First-principles data

ZrTi2Pd3Zn6 in Imm2 / r²SCAN+rVV10 / electronic DOS in a window of about ±0.4 eV centered on the Fermi energy: 0.438 states/eV per atom
ZrNbMo₄ in P3̄m1, no. 164 / HSEsol / elastic stiffness c33: 251.5 GPa / elastic stiffness c44: 99.51 GPa / Poisson's ratio ν_H in the Hill approximation: 0.346 / longitudinal sound velocity v_l (polycrystalline): 5.884 km/s / shear sound speed (polycrystalline): 2.855 km/s / Debye temperature Θ_D from the average sound velocity: 377.1 K
ordered Ba₀.₅Ca₀.₅MoO₄ in I4̄, no. 82 / PET-OMat-S (machine-learned potential) / incompressibility: 61 GPa
MnRh₂Si in Fm3̄m, no. 225 / HSE06 / calculated electronic band gap: 0.00 eV